Calculated properties

| formula | space group | method | remark | largest spin moment on one atom [μB] |
|---|---|---|---|---|
| AgMn2GaSe4 | I-42m | PBEsol | not the ground state | 4.244 |